Q: What does r²SCAN give for FeAl (Pm-3m) (in shear on (112) along [-1-11], other stresses relaxed) (remark: a lower, probably false magnetic state was set aside; run without spin, though a magnetic state lies lower at the highest stress; past the first instability in r2SCAN)?
A: The d(Fe–Fe) (most elongated Fe–Fe bond, shear strain γ = 10.5%) is 3.022 Å, the d(Fe–Fe) (most elongated Fe–Fe bond, shear strain γ = 14%) is 3.086 Å, the d(Fe–Fe) (most elongated Fe–Fe bond, shear strain γ = 17.5%) is 3.150 Å, the d(Fe–Fe) (most elongated Fe–Fe bond, shear strain γ = 21%) is 3.213 Å, the d(Fe–Fe) (most elongated Fe–Fe bond, shear strain γ = 24.5%) is 3.276 Å and the d(Fe–Fe) (most elongated Fe–Fe bond, shear strain γ = 25.6%) is 3.295 Å.